Simulation summary

According to r2SCAN meta-GGA, NaSb [#14] has a shortest distance between sodium and a neighbouring atom of 3.236 Å.
At the GGA-PBEsol level, w-AlN shows an elastic constant C33 of 353.3 GPa, an elastic constant C44 of 111.0 GPa, a Poisson's ratio from the Hill-averaged bulk and shear moduli of 0.252, a calculated Vickers hardness (empirical relation) of 17.98 GPa, a v_L (polycrystal) of 10.51 km/s and a transverse wave speed c_T in a polycrystalline solid of 6.050 km/s. Experiment gives it a C33 of 389 GPa (wurtzite, 298 K), a C44 of 118 GPa (hexagonal, single crystal, 298 K), a Poisson's ratio of 0.26, a Knoop hardness of 1230 kgf/mm² (100 g load), a longitudinal speed of sound of 10127 m/s, or 10.127 km/s (wurtzite) and a transverse speed of sound of 6333 m/s, or 6.333 km/s (wurtzite).
At the GGA-PBEsol level, HgCdMgSe3 [#156] (+0.8% equibiaxial strain in (11-20)) (remark: doubtful: the gap is so narrow that the bands may be inverted) shows a reciprocal of the direction-averaged inverse hole effective mass of 0.086 mₑ.
According to DFT-LDA, Zn2Ca2S3Se [#156] has an electron effective mass m* of 0.21 mₑ.